When Sc2AsSb (Fd-3m) is calculated with HSE06 hybrid DFT, the calculated VBM–CBM gap is 0.00 eV. We ran DFT-LDA on Hg₂Cd₂MgS₅ (C2/m, monoclinic) and found that its calculated VBM–CBM gap is 0.00 eV. We ran HSEsol on Sr₄SbAsBr₂ (P2₁/m, monoclinic) and found that its calculated VBM–CBM gap is 1.46 eV. We ran HSE06 hybrid DFT on GaIn₆As₆Sb (R3m, rhombohedral) ((0001)-plane biaxial strain: +3.6%) and found that its calculated VBM–CBM gap is 0.00 eV. We ran HSEsol on Hg₅BeS₄Te₂ (P3m1, trigonal) (lattice parameters set to BeCd₅S₄Te₂ values) and found that its calculated VBM–CBM gap is 0.00 eV. When FeY₂C (Immm, orthorhombic) (AFM, alternating (001) planes) is calculated with DFT (PBEsol), the calculated VBM–CBM gap is 0.00 eV. When TlRb₄H₅ (R-3m, rhombohedral) is calculated with HSE06 hybrid DFT, the calculated VBM–CBM gap is 1.20 eV. We ran HSE06 hybrid DFT on Au₃Ir (Pm-3m, cubic) and found that its calculated VBM–CBM gap is 0.00 eV. We ran revPBE0 on C₅H₅N₃O (P-1, triclinic) (P = 4 GPa) and found that its calculated VBM–CBM gap is 4.17 eV. We ran r²SCANh on Mg2SnCdSe4 (C2/m) (on the lattice of Mg2SnZnSe4) and found that its calculated VBM–CBM gap is 0.92 eV. When MoVTaZrS₈ (Pmm2, orthorhombic) is calculated with r2SCAN meta-GGA, the calculated VBM–CBM gap is 0.00 eV. We ran CAM-B3LYP on Sr₄PSbICl (P-1, triclinic) (P2/m site ordering) and found that its calculated VBM–CBM gap is 4.74 eV. We ran HSE06 hybrid DFT on RuW₂ (P-3m1, trigonal) and found that its calculated VBM–CBM gap is 0.00 eV. We ran r2SCAN meta-GGA on Pt2Cu3Au3 (P2/m) (P2/m order with 53% unlike pairs) and found that its calculated VBM–CBM gap is 0.00 eV. We ran vdW-DF-C09 on ZnCdTe₂ (Aem2, orthorhombic) and found that its calculated VBM–CBM gap is 0.84 eV. When ScLa₅As₆ (C2/m, monoclinic) (lattice parameters set to La₅ScSb₆ values) is calculated with HSE06 hybrid DFT, the calculated VBM–CBM gap is 0.34 eV. When Ga₂Au₄FeMn (P4/mmm, tetragonal) is calculated with HSE06 hybrid DFT, the calculated VBM–CBM gap is 0.00 eV. When In₂CdSiO₆ (R3, rhombohedral) (R3 ordering, 62% unlike pairs) is calculated with WC, the calculated VBM–CBM gap is 1.31 eV. We ran HSE06+D3(BJ) on W₂SeTe₃ (Pm, monoclinic) ((001)-plane biaxial strain: +1.5%) and found that its calculated VBM–CBM gap is 0.00 eV. We ran r²SCAN+D3(BJ) on CaSbTe₃ (R-3, rhombohedral) and found that its calculated VBM–CBM gap is 1.07 eV. We ran optB88-vdW on C₄H₃BrN₂ (P2₁/c, monoclinic) and found that its calculated VBM–CBM gap is 3.01 eV. When NbNaS₂ (P-6m2, hexagonal) is calculated with DFT-LDA, the calculated VBM–CBM gap is 0.41 eV. We ran r²SCAN+rVV10 on C₁₂H₁₆CdN₂S₈ (C2/m, monoclinic) (ε_biax = +1.6% in the (010) plane, all other strains zero) and found that its calculated VBM–CBM gap is 1.60 eV. When PdCo₂GeSi₂ (P4/mmm, tetragonal) (P = 12 GPa) is calculated with r2SCAN meta-GGA, the calculated VBM–CBM gap is 0.00 eV. We ran HSE06+D3(BJ) on SnW₃Se₈ (P-6m2, hexagonal) and found that its calculated VBM–CBM gap is 0.00 eV. When Ag₃RbS₂ (C2/m, monoclinic) is calculated with HSE06 hybrid DFT, the calculated VBM–CBM gap is 1.19 eV. We ran optB88-vdW on Ba2Y2O5 (P21/c) (on the lattice of Ba2Bi2O5) (remark: doubtful: a control may not isolate what it is meant to, or may not be quite as described) and found that its calculated VBM–CBM gap is 3.18 eV. When Sr2CaPBi (P4/mmm) (at 6 GPa) is calculated with HSE06 hybrid DFT, the calculated VBM–CBM gap is 0.52 eV. We ran r2SCAN meta-GGA on W₃ZrSi₂ (Fmm2, orthorhombic) (lattice parameters set to ZrTa₃Si₂ values) and found that its calculated VBM–CBM gap is 0.00 eV. We ran vdW-DF3-opt2 on Sr2Rh2Pt (Immm) and found that its calculated VBM–CBM gap is 0.00 eV. When carbon dioxide (CO₂) (Pa-3, cubic) is calculated with GW (G₀W₀@HSE06), the calculated VBM–CBM gap is 11.24 eV. When HgGeS (P3m1) is calculated with HSE06 hybrid DFT, the calculated VBM–CBM gap is 1.05 eV.